Simulation summary

When the homogeneous gas-phase protolytic reaction between SiHCl₂OH and H₂O producing SiHCl(OH)₂ and HCl is calculated with transition-state theory with Eckart tunneling on CCSD(T)//ωB97X-D3(BJ) (remark: the same calculation in ωB97M-V missed its lab check on rates; part of the path wasn't followed, so the barrier may be higher), the log10 of the bimolecular rate constant in cm³/(molecule·s) at 100 °C (high-pressure limit) is -23.0, the log10 of the bimolecular rate constant in cm³/(molecule·s) at 200 °C (high-pressure limit) is -21.1, the log10 of the bimolecular rate constant in cm³/(molecule·s) at 300 °C (high-pressure limit) is -19.8 and the log10 of the bimolecular rate constant in cm³/(molecule·s) at 400 °C (high-pressure limit) is -18.9. We ran transition-state theory with Eckart tunneling on r2SCAN-D4//ωB97X-D3(BJ) on the gas-phase abstraction Si(CH3)3(N(CH3)2) + NH2 → Si(CH3)3(N(CH2)(CH3)) + NH3 and found that its log10 of the bimolecular rate constant in cm³/(molecule·s) at 100 °C (high-pressure limit) is -11.2, its log10 of the bimolecular rate constant in cm³/(molecule·s) at 200 °C (high-pressure limit) is -11.6, its log10 of the bimolecular rate constant in cm³/(molecule·s) at 300 °C (high-pressure limit) is -11.9 and its log10 of the bimolecular rate constant in cm³/(molecule·s) at 400 °C (high-pressure limit) is -12.0. We ran transition-state theory with Eckart tunneling on PBE0-D3(BJ)//ωB97X-D3(BJ) on the gas-phase ligand exchange Ti(N(CH3)2)2Cl2 + Al(CH3)3 → Ti(N(CH3)2)2(CH3)Cl + Al(CH3)2Cl (remark: not checked against measurements; overstated, as the saddle lies below the reactants) and found that its log10 of the bimolecular rate constant in cm³/(molecule·s) at 100 °C (high-pressure limit) is -13.7, its log10 of the bimolecular rate constant in cm³/(molecule·s) at 200 °C (high-pressure limit) is -14.2, its log10 of the bimolecular rate constant in cm³/(molecule·s) at 300 °C (high-pressure limit) is -14.5 and its log10 of the bimolecular rate constant in cm³/(molecule·s) at 400 °C (high-pressure limit) is -14.6. We ran transition-state theory with Eckart tunneling on r2SCAN-D4//ωB97X-D3(BJ) on the gas-phase ligand exchange Cu(iPr-amd) + SiCl4 → CuCl + SiCl3N(C(CH3)(NCH(CH3)2))(CH(CH3)2) (iPr-amd: N,N'-diisopropylacetamidinate) (remark: not checked against measurements; overstated, as the saddle lies below the reactants; the pair may be trapped as a complex) and found that its log10 of the bimolecular rate constant in cm³/(molecule·s) at 100 °C (high-pressure limit) is -15.1, its log10 of the bimolecular rate constant in cm³/(molecule·s) at 200 °C (high-pressure limit) is -15.3, its log10 of the bimolecular rate constant in cm³/(molecule·s) at 300 °C (high-pressure limit) is -15.4 and its log10 of the bimolecular rate constant in cm³/(molecule·s) at 400 °C (high-pressure limit) is -15.5. We ran transition-state theory with Eckart tunneling on PW6B95-D3(BJ)//ωB97X-D3(BJ) on the exchange reaction Sn(CH₃)₄(g) + SiH₂Cl₂(g) → Sn(CH₃)₃Cl(g) + SiH₂ClCH₃(g) (remark: not checked against measurements; part of the path wasn't followed, so the barrier may be higher) and found that its log10 of the bimolecular rate constant in cm³/(molecule·s) at 100 °C (high-pressure limit) is -34.8, its log10 of the bimolecular rate constant in cm³/(molecule·s) at 200 °C (high-pressure limit) is -30.6, its log10 of the bimolecular rate constant in cm³/(molecule·s) at 300 °C (high-pressure limit) is -27.8 and its log10 of the bimolecular rate constant in cm³/(molecule·s) at 400 °C (high-pressure limit) is -25.8. When the gas-phase silylation GeH4 + SiH2Cl2 → GeH3SiHCl2 + H2 is calculated with transition-state theory with Eckart tunneling on PBE0-D3(BJ)//ωB97X-D3(BJ) (remark: not checked against measurements), the log10 of the bimolecular rate constant in cm³/(molecule·s) at 100 °C (high-pressure limit) is -45.9, the log10 of the bimolecular rate constant in cm³/(molecule·s) at 200 °C (high-pressure limit) is -39.0, the log10 of the bimolecular rate constant in cm³/(molecule·s) at 300 °C (high-pressure limit) is -34.4 and the log10 of the bimolecular rate constant in cm³/(molecule·s) at 400 °C (high-pressure limit) is -31.1. We ran transition-state theory with Eckart tunneling on PW6B95-D3(BJ)//ωB97X-D3(BJ) on the gas-phase ligand exchange Al(CH3)2Cl + Si(CH3)3(N(CH3)2) → Al(N(CH3)2)(CH3)2 + SiCl(CH3)3 (remark: not checked against measurements) and found that its log10 of the bimolecular rate constant in cm³/(molecule·s) at 100 °C (high-pressure limit) is -21.4, its log10 of the bimolecular rate constant in cm³/(molecule·s) at 200 °C (high-pressure limit) is -20.4, its log10 of the bimolecular rate constant in cm³/(molecule·s) at 300 °C (high-pressure limit) is -19.8 and its log10 of the bimolecular rate constant in cm³/(molecule·s) at 400 °C (high-pressure limit) is -19.3. We ran transition-state theory with Eckart tunneling on PW6B95-D3(BJ)//ωB97X-D3(BJ) on the homogeneous gas-phase protolytic reaction between Si(CH₃)₄ and CH₃OH producing Si(CH₃)₃(OCH₃) and CH₄ (remark: the same calculation in ωB97M-V missed its lab check on rates) and found that its log10 of the bimolecular rate constant in cm³/(molecule·s) at 100 °C (high-pressure limit) is -40.2, its log10 of the bimolecular rate constant in cm³/(molecule·s) at 200 °C (high-pressure limit) is -34.6, its log10 of the bimolecular rate constant in cm³/(molecule·s) at 300 °C (high-pressure limit) is -30.9 and its log10 of the bimolecular rate constant in cm³/(molecule·s) at 400 °C (high-pressure limit) is -28.3.